GGA-PBEsol predicts that LiZnAs (P4/nmm) has an elastic constant C13 of 21.98 GPa, an elastic constant C33 of 84.18 GPa, an elastic constant C44 of 22.24 GPa, a Poisson's ratio (Hill average) of 0.306, a longitudinal speed of sound in a polycrystal of 3.980 km/s and a transverse speed of sound in a polycrystal of 2.105 km/s.
GGA-PBEsol gives magnesium vanadium nitride (MgVN2) (No. 166) an elastic constant C13 of 114.6 GPa, an elastic constant C33 of 466.3 GPa, an elastic constant C44 of 151.0 GPa, a Drude plasma energy (mean over directions) of 4.442 eV, a Drude plasma energy (in the basal plane) of 5.233 eV and a Drude plasma energy (along c) of 2.104 eV.